First-principles data

Sc2Zn2AlInO8 (Cm) / SevenNet-l3i5 (machine-learned potential) (remark: doubtful: the cell and its end members may not have kept one structure) / mixing enthalpy with respect to R3m ScZnInO4 and R3m ScZnAlO4 -11.00 meV per atom